Calculated properties

1. BaSr2Mg [P4/mmm], on the lattice of BaSr2Zn: r2SCAN (ρλ)_ab 22.24 10⁻¹⁶ Ω m², out-of-plane (c-axis) ρλ product 20.69 10⁻¹⁶ Ω m²
2. BaPtP [P$\bar{6}$m2]: MS0 average DOS within approximately ±0.2 eV of the Fermi level 0.550 states/eV per atom, avg. Fermi velocity v$_{F}$ 5.044 10⁵ m/s
3. ZrNi$_{2}$Cu$_{3}$ [P6/mmm]: SOGGA out-of-plane (c-axis) ρλ product 7.635 10⁻¹⁶ Ω m²
4. TiPd$_{7}$ [Fm$\bar{3}$m], -1.5% biaxial strain in the (001) plane: PET-OMat-S (machine-learned potential) lowest zone-centre optic mode frequency (negative when imaginary) 15.72 cm^-1